Simulation summary

Task: estimate the DFT (PBEsol) result for trigonal Ca3Mg2Cu2As4 in P-3m1 (remark: doubtful: the gap is so narrow that the bands may be inverted).
Answer: average electron effective mass 0.39 m₀

Task: estimate the HSE06 hybrid DFT result for monoclinic Rb3Ag2AuCl6 in C2/m.
Answer: average electron effective mass 0.63 m₀

Task: estimate the r2SCAN meta-GGA result for cubic ZrRuIrAl in F-43m (remark: doubtful: the gap is so narrow that the bands may be inverted).
Answer: average electron effective mass 0.11 m₀

Task: estimate the PBEsol+D3(BJ) result for monoclinic Bi2Si2O7 in C2/m.
Answer: average electron effective mass 0.67 m₀